According to HSE06 on r2SCAN+rVV10 geometries, perovskite BaZrO3 with 2 In for Zr and 1 O vacancy in 8 formula units (lowest arrangement found, stress-free, space group Pmm2) (remark: not checked against measurements; its symmetry isn't settled) has a calculated band gap of 3.60 eV.
According to HSE06 on r2SCAN+rVV10 geometries, HfO2 (polar orthorhombic Pca2₁) doped with Y on 6.25% of the cation sublattice and charge-balanced by vacancies on 1.56% of O sites (in-plane lattice fixed to the polar phase's (001) plane at +1% biaxial strain, most stable orientation of this phase, one Hf30Y2O63 special quasirandom structure) (remark: not checked against measurements) has a calculated band gap (counting any defect levels) of 4.97 eV.
According to HSE06 on r2SCAN+rVV10 geometries, Hf0.5Zr0.5O2 (polar orthorhombic Pca2₁) doped with Sr on 3.12% of the cation sublattice and charge-balanced by vacancies on 1.56% of O sites (in-plane lattice fixed to the polar phase's (111) plane at -3% biaxial strain, most stable orientation of this phase, one Zr16Hf15SrO63 special quasirandom structure) (remark: not checked against measurements) has a calculated band gap (counting any defect levels) of 5.20 eV.
According to HSE06 on r2SCAN+rVV10 geometries, Mg-doped wurtzite ZnS with Mg on 41.7% of cation sites (zero external stress, single Zn28Mg20S48 SQS cell, concerted ferroelectric switching via layered hexagonal geometry) has a calculated band gap (at the transition state) of 2.81 eV.
At the LDA level, rock-salt GaN co-doped with 12.5 at.% Li and 25 at.% Zr (cation basis) (stress-free, Ga30Zr12Li6N48 SQS supercell, one configuration) (remark: the same calculation in HSE06 missed its lab check) shows a calculated band gap (counting any defect levels) of 1.45 eV.
At the HSE06 on r2SCAN+rVV10 geometries level, antipolar orthorhombic (Pbca) Hf0.5Zr0.5O2 with Sc on 9.38% of the cation sites and P on 9.38% of the cation sites (stress-free, one quasi-random Hf13Zr13Sc3P3O64 cell) (remark: not checked against measurements) shows a calculated band gap (counting any defect levels) of 5.16 eV.
According to HSE06 on r2SCAN+rVV10 geometries, ZrO2 (polar orthorhombic Pca2₁) doped with Sc on 12.5% of the cation sublattice and charge-balanced by vacancies on 3.12% of O sites ((001) film, εxx = εyy = +2%, single SQS cell (Zr28Sc4O62), lowest unconstrained switching pathway found, 32 f.u. switched) (remark: the polar phase is strongly distorted) has a calculated band gap (at the transition state) of 5.41 eV.
At the r2SCAN+rVV10 level, 2L In2S3 (α-In2Se3 type, fourfold sides outward, AbBcA BaCcB) (εxx = εyy = +4%, atomic planes listed from the bottom, A/B/C for anions and a/b/c for cations) (remark: not checked against measurements) shows a calculated band gap of 0.90 eV.